DFT results

compound & space group & functional & quadrupole coupling size (Br) [MHz] & highest NQR line (Br) [MHz] \\
\hline
PaHgAgBr₆ & P3̄1c, #163 & r²SCAN+rVV10 & 79.6 & 40.3 \\